{"formula": "α-cristobalite SiO2(101) surface with 4.9 single silanol groups per nm²", "case": "Sn atom (in C4H13N2Sn; bonded to H and 2 N, and to O of the surface) of the adsorbed product of the step O-Sn(NMe2)3* → O-SnH(NMe2)2* + MeN=CH2 (earlier: Sn(NMe2)4 binds at O-H and loses NMe2 as HNMe2), θ = 0.61 nm⁻²", "xc": "PBEsol ΔSCF on r2SCAN+rVV10 geometries", "remark": "its lab check passed, but had no case like this; its calibration, in a metal, may not carry over; the product may have lower forms", "Sn 3d5/2 XPS peak position on a binding-energy scale zeroed at the adsorbate-free surface's vacuum level and calibrated with one measured line [eV]": 492.93}
{"formula": "(2×2)-O/Ru(0001) (0.25 ML, hcp hollow)", "case": "Sn atom (in C6H18N3Sn; bonded to 3 N, and to 2 Ru of the surface) of reacted Sn(NMe2)4 (split into C6H18N3Sn (on Ru) and C2H6N (on Ru)), θ = 0.99 nm⁻²", "xc": "r2SCAN ΔSCF on r2SCAN+rVV10 geometries", "remark": "its lab check passed, but had no case like this; its calibration, in a metal, may not carry over; other products may be lower", "Sn 3d5/2 core-level binding energy relative to EF (calibrated against one experimental peak) [eV]": 485.55}